NaPaO<sub>3</sub> (space group Pm-3m), (100)-oriented surface; DFT (r2SCAN); ionization energy: 4.09 eV
K<sub>24</sub>Ag<sub>7</sub>RhF<sub>48</sub> (space group P-1); hybrid DFT (HSE06); theoretical band gap: 0.61 eV
LuAu<sub>2</sub> (space group I4/mmm), (110)-oriented surface; DFT (r2SCAN); work function: 4.05 eV
BaSrO<sub>2</sub> (space group R-3m); DFT (r2SCAN); elongation of the equilibrium shape: 1.007; flatness of the equilibrium shape: 1; share of the equilibrium shape on its main form of face: 100 %; mean surface energy of the equilibrium shape: 0.47 J/m²; formation energy of a 5 nm particle: -2.760 eV per atom; sphericity of the equilibrium shape: 0.81
Y4Sb3Se (space group R-3m); DFT (r2SCAN); shear modulus: 42 GPa; Young's modulus: 105 GPa
Ta<sub>2</sub>Cu (space group I4/mcm), (100)-oriented surface; DFT (r2SCAN); surface energy: 2.75 J/m2
BiIn<sub>3</sub>S<sub>6</sub> (space group P2<sub>1</sub>/m), (20-1)-oriented surface; r2SCAN+rVV10; surface energy: 0.54 J/m2
C15 PrPt<sub>2</sub>; DFT (r2SCAN); shear modulus: 72 GPa; Young's modulus: 189 GPa
Hf2B3 (space group Cmcm); DFT (r2SCAN); bulk modulus: 231 GPa
Cu<sub>8</sub>MgZn<sub>15</sub>Al<sub>8</sub>S<sub>32</sub> (space group I-4); B3LYP; theoretical band gap: 3.16 eV
TiNb3Ni12 (space group Pmm2); DFT (r2SCAN); net moment: 0.00 μB/atom
wurtzite ZnTe (space group P63mc); r2SCAN+rVV10; density: 5.70 g/cm³; energy above competing phases: 6 meV/atom; cohesive energy: 2.62 eV/atom; vs lab value: ZnTe (F-43m): density 5.65 g/cm³, cohesive energy 2.28 eV per atom (printed per chemical bond, four bonds per atom pair)
MnAs<sub>2</sub>O<sub>6</sub> (space group P-31m); r2SCAN+U; largest atomic moment: 4.34 μB; magnetisation: 0.00 T; lead of parallel spins over the best other order: -4 meV per magnetic atom
Zr4Pd2O (space group Fd-3m); DFT (r2SCAN); surface energy of the lowest termination of the easiest face: 1.73 J/m²
Ti6ZnGa (space group P-6m2), (10-10) surface; DFT (r2SCAN); surface energy: 1.65 J/m2
CsCuZrSe<sub>3</sub> (space group Cmcm); DFT (r2SCAN); theoretical band gap: 0.54 eV
AgZn<sub>3</sub>GaS<sub>5</sub> (space group P1); DFT (r2SCAN); bulk modulus: 74 GPa
V<sub>15</sub>FeC<sub>8</sub> (space group Cm); DFT (r2SCAN); shear modulus: 113 GPa; Young's modulus: 290 GPa
WMnMg2O6 (space group #146); r2SCAN+rVV10; volume: 10.7 Å³/atom
cubic strontium titanium oxide (space group Pm-3m), NM calculation; DFT (r2SCAN); density: 5.11 g/cm³; cohesive energy: 6.45 eV/atom; vs lab value: SrTiO3 (Pm-3m): density 5.122 g/cm³ (293 K)
B2 PdCu; DFT (r2SCAN); net moment: 0.00 μB/atom
CuMg<sub>2</sub>GaSe<sub>4</sub> (space group I-42m); DFT (r2SCAN); electronic permittivity by r2SCAN: 6.13
Ba<sub>3</sub>MgTl (space group Pmc2<sub>1</sub>); r2SCAN+rVV10; volume: 45.6 Å³/atom
Nd3TaO7 (space group Cmcm); DFT (r2SCAN); density: 7.63 g/cm³; energy above competing phases: 7 meV/atom
Rb<sub>3</sub>Ca<sub>2</sub>F<sub>7</sub> (space group P4<sub>2</sub>/mnm); DFT (r2SCAN); bulk modulus: 45 GPa
ε-Fe<sub>5</sub>Al<sub>8</sub>; DFT (r2SCAN); net moment: 0.00 μB/atom
Nb<sub>5</sub>AlC<sub>2</sub> (space group Immm); DFT (r2SCAN); bulk modulus: 206 GPa
Cu<sub>2</sub>GeTe<sub>3</sub> (copper germanium telluride) (space group Imm2), compare: mixture; LDA against the same mixture relaxed again; energy in LDA above the mixture of its competing phases: 19 meV per atom
Sc10Ge3Sb3 (space group P-62m); r2SCAN+rVV10; theoretical band gap: 0.00 eV
HfZr<sub>3</sub> (space group P6/mmm), slab: large; RPBE (remark: −2.15 eV on another face); adsorption energy of OH by RPBE: -1.909 eV
Ca<sub>10</sub>Si<sub>3</sub>O<sub>12</sub>(SO<sub>4</sub>)<sub>3</sub>F<sub>2</sub> (space group P-6), (11-20)-oriented surface; DFT (r2SCAN) (remark: may be polar); surface energy: 0.99 J/m2
LaTh<sub>2</sub>As<sub>3</sub> (space group Immm), (105)-oriented surface; r2SCAN+rVV10; surface energy: 1.19 J/m2